DFT results

the gas-phase abstraction Ru(MeCp)2 + CH3 → Ru(cyclo[C(CH2)CHCHCHCH])(MeCp) + CH4 | transition-state theory with Eckart tunneling on ωB97M-V//ωB97X-D3(BJ) (remark: not checked against measurements) | log10 of the fraction of collisions leading to reaction at 100 °C (high-pressure limit): -8.7 | log10 of the fraction of collisions leading to reaction at 200 °C (high-pressure limit): -7.9 | log10 of the fraction of collisions leading to reaction at 300 °C (high-pressure limit): -7.2 | log10 of the fraction of collisions leading to reaction at 400 °C (high-pressure limit): -6.7
the gas-phase ligand exchange SiH(N(CH3)2)3 + GeH4 → SiH2(N(CH3)2)2 + GeH3N(CH3)2 | PW6B95-D3(BJ)//ωB97X-D3(BJ) (remark: not checked against measurements) | heat of reaction ΔH at 298 K: 72.3 kJ/mol
2-atom Sb cluster on the bare, p(2×2)-reconstructed Ge(100) surface with buckled dimers, minimum-energy configuration found, non-reacted with the surface | GGA-PBEsol (remark: the same calculation in r2SCAN+rVV10 missed its lab check) | average energy per atom needed to remove all atoms of the cluster from the surface to vacuum as free atoms: 3.47 eV
bare rutile TiO2(110), ordered monolayer of the carboxylic acid C7H5F9O2 (R-COOH → RCOO* + H*, R = 1H,1H,2H,2H-perfluorohexyl, H* on a surface anion), 3.49 molecules per nm², 2 per cell | rev-vdW-DF2 (remark: this kind of calculation missed its lab check; sensitive to the slab's thickness; such changes were mostly too negative; protons moved, so the layer isn't quite the equation's product) | work function shift ΔΦ on coating (vacuum-level step, excluding band bending): 0.20 eV
amorphous Ga2O3, Ga atom (bonded to 4 O; 3.41 Å from the defect) at interstitial H (charge -1; as a hydroxyl; nearest metals Ga at 2.4 Å, Ga at 2.5 Å, Ga at 2.8 Å, Ga at 3.0 Å and Ga at 3.0 Å) | HSE06 on r²SCAN geometries (remark: such values missed their lab check; a learned potential made the glass; metals trap two of the electrons; includes a lasting rearrangement of the glass) | nuclear quadrupole coupling constant C_Q of ⁷¹Ga: 9.6 MHz
Zn at the Σ11 (332)[1-10] symmetric tilt grain boundary in fcc Cu, 0.83 solute atoms per nm² | RPBE (remark: the same calculation in r2SCAN missed its lab check) | segregation energy at the most stable site, relative to the most stable site in bulk Cu (negative = bound): -0.12 eV
amorphous In-Ga oxide (In:Ga = 1:1), In atom (with a share of the trapped electrons; neighbours O at 2.17, 2.18, 2.19 and 2.30 Å; nearest metal In at 2.87 Å; 2.07 Å from the defect) at an O vacancy holding one H (charge -1; as H on metal; the missing O was bonded to 4 In; nearest metals In at 2.0 Å, In at 2.1 Å, In at 2.3 Å, In at 2.4 Å and In at 3.8 Å) | HSE06 on r²SCAN geometries (remark: such values missed their lab check, which had only other elements; a learned potential made the glass; it may ionize in a larger cell; metals trap two of the electrons, and in HSE06 such forms are almost never as stable as charge +1) | ¹¹⁵In NMR quadrupolar coupling parameter C_Q: 365 MHz | quadrupolar asymmetry parameter ηQ: 0.59
Ta5N6 in P6_3/mcm, Ga_{i} | r²SCAN (remark: not checked against measurements; the ideal crystal is unstable in this method) | solution energy of Ga relative to bulk Ga: 3.22 eV
beta-PbF2 (111), ligand transfer F* + SiHCl(CH3)2 → Cl* + SiHF(CH3)2, which hands Cl to a top Pb atom (originally bonded to 7 F), simulation cell with a 1.35 nm² cross-section parallel to the surface | RPBE//r²SCAN+rVV10 (remark: r2SCAN+rVV10 missed its lab check on barriers; a more strongly bound state lies off this path) | highest overall barrier between any state and a later state, with the desorption step counted: 0.84 eV
amorphous In-Ga-Zn oxide (In:Ga:Zn = 4:1:1), In atom (neighbours O at 2.07, 2.11, 2.18 and 2.21 Å; H at 1.98 Å; nearest metal In at 3.26 Å; 1.98 Å from the defect) at an O vacancy holding one H (charge -1; as H on metal; the missing O was bonded to 4 In; nearest metals In at 1.8 Å, In at 2.1 Å, In at 2.5 Å, In at 2.5 Å and Ga at 3.4 Å) | r²SCAN (remark: not checked against measurements; a learned potential made the glass; it may ionize in a larger cell; metals trap two of the electrons, and in HSE06 such forms are almost never as stable as charge +1; without the cell's charged background, about 0.2 eV higher per unit of positive charge; with the core hole its sign may differ) | initial-state indium 1s core-electron binding energy minus its mean value in the film without defects: 0.47 eV | initial-state In 1s core-level binding energy shift relative to the same atom in the defect-free structure: 0.22 eV
silicon carbide (SiC) in F-43m, nitrogen on the silicon sublattice at the Si-core 30° Shockley partial dislocation, Burgers vector 1/6⟨112⟩, line along ⟨110⟩, glide plane (111), core structure: glide set, with its core atoms paired along the line, one defect per 12.3 Å of line | r²SCAN | nearest-neighbor distance of N at the dislocation core, charge state +1: 1.59 Å | net atomic charge of N at the dislocation core from Löwdin population analysis, charge state +1: -0.17 e | lowest-energy site to core center distance (q = +1): 0.6 Å | percentage excess in Voronoi volume, in the pristine core, at its preferred site in charge state +1: 11.1 %
cubic yttrium oxide in Ia-3, nearest-neighbor Al_{Y}–Al_{Y} pair, charge 0, C1 symmetry, local vibrational mode: the 3rd highest of 3, mostly of atoms other than the defect's Al and Al | r²SCAN (remark: the structure may be metastable in r2SCAN; may lie within the host's longitudinal optical band) | proportion of the vibrational mode's kinetic energy carried by an O neighbour 1.85 Å away from the Al of the defect (lesser share of 2 such neighbours): 0.04 | mode kinetic energy fraction on O at 1.99 Å from the defect's Al: 0.03 | fraction of the mode's kinetic energy on the defect Al atom that is closer to its nearest O: 0.02
gas-phase dissociative electron attachment e⁻ + Y(NH2)(OiPr)2 → Y(OiPr)2 + NH2⁻ | PBE0-D3(BJ)//ωB97X-D3(BJ) (remark: not checked against measurements) | thermochemical reaction threshold ΔE(0 K): 3.31 eV
O3(ads) on C2H5-precovered Ru(10-15) with a C2H5 areal density of 5.9 × 10^14 cm⁻², 1.35 nm² of surface per periodic cell | r²SCAN+rVV10//rev-vdW-DF2 (remark: the same calculation in rev-vdW-DF2 missed its lab check on clean surfaces; includes a transfer of charge that depends on the cell, and is probably overstated; an adsorbed state may be short-lived; only a state on top of the layer, and a chemisorbed one may have been missed; it may split as it lands; the layer has a lower arrangement that the search missed; the search may have missed a lower arrangement of the layer) | ΔE_ads (negative for stable adsorption): -1.08 eV
Sb monomer at an A step (square microfacet) on Ir(111) | transition-state theory on RPBE with r²SCAN+rVV10's prefactor (remark: the same calculation in r2SCAN+rVV10 missed its lab check on barriers) | k_hop,down per path (T = 25 °C): 1.7e+09 s⁻¹ | k_hop,down per path (T = 100 °C): 7e+09 s⁻¹ | k_hop,down per path (T = 250 °C): 3.5e+10 s⁻¹ | k_hop,down per path (T = 400 °C): 8.6e+10 s⁻¹
polar orthorhombic hafnium oxide in Pca2_1, nearest-neighbor Ta_{Hf}–Zr_{Hf} pair, charge 0, spin 1/2, about C1 symmetry, nucleus: Hf with 7 O at 2.04 to 2.26 Å, 3.38 Å from the atom with the most spin | r²SCAN on HSE06 geometries (remark: hardly checked against measurements for such a metal; the electron may be partly the host's own; the isotropic part lacks core polarization) | Hf-177 isotropic HFCC: 11.3 MHz | ¹⁷⁷Hf dipolar HFC A_dip (A∥ = A_iso + 2A_dip): -0.34 MHz